Computed values

According to r2SCAN, WC (P-6m2) (WC-type structure, under a constant hydrostatic pressure of 8 GPa, in tension along [2-1-10], other stresses relaxed, stress and strain counted from the hydrostatic state) has an interatomic distance of the most elongated W-C neighbor pair at 27.5% strain in tension of 2.376 angstrom and an interatomic distance of the most elongated W-C neighbor pair at 30% strain in tension of 2.379 angstrom.
According to rev-vdW-DF2, the band of the bend of OH bonded to Si (one mode per cell) at the reacting site after the step O-HfCl3* + MeOH → O-HfCl2(OMe)* + HCl (earlier: HfCl4 binds at O-H and loses Cl as HCl) on α-cristobalite SiO2(101) with 4.9 single silanols per nm² (1.6 nm² cell) (remark: such values missed their lab check in r2SCAN+rVV10; the product may have lower forms) has a harm. freq. of 1032 cm^-1.
At the harmonic transition-state theory on rev-vdW-DF2 level, the reaction Rh(C2H4)2(Cp)* → Rh(cyclo[CCHCHCHCH])(C2H4)2* + H* on Rh(211) precovered with 1.7 (Cp) per nm² (supercell area of 1.78 nm²) (remark: this method missed its lab check on clean surfaces' barriers; the layer rearranges into a higher form than its reference, and a lower one may exist; an adsorbate's ring lies on the surface, and has nearly left its metal; an adsorbed state may be short-lived; the search may have missed a lower arrangement of the layer; may be too fast, as any rise to the separated fragments isn't counted) shows a log10(kf/s⁻¹) at 200 °C of 6.5, a log10(kf/s⁻¹) at 300 °C of 7.8 and a log10(kf/s⁻¹) at 400 °C of 8.7.
According to ωB97M-V/C-PCM//B3LYP-D4, Hf–N bond cleavage in HfF3-NH2 (a cluster model of an oxidized hafnium nitride surface) by HF2⁻ in aqueous solution (1 M etchant, 3 more waters treated explicitly, bond from the metal to the incoming group forms first) (remark: this method missed its lab check; the metal has fewer neighbors than in many solids, so may react far more easily than its film; the metal may hold too few waters; ωB97M-V's barriers on metals are below measured ones) has an effective activation Gibbs energy at 25 °C (maximum rise above the lowest preceding minimum, reactants included) of 39.1 kJ/mol and a log₁₀(k_TST/s⁻¹) per bond (25 °C, [etchant] = 1 M) of 5.9.